First-principles data

r2SCAN gives CaTeO₄ [P2/c, no. 13] a ΔHf of -1.93 eV atom⁻¹.
r2SCAN+rVV10 gives LiTh₂Te₃ [R3m, no. 160] a volume of 31.9 Å3/atom.
PBE gives Sc5Ga3 [P63/mcm] a magnetic moment of 0.00 Bohr magnetons per atom.
HSE06 predicts that Cs₂PdI₄ [P4/mmm, no. 123] has a calculated band-gap energy of 1.87 eV.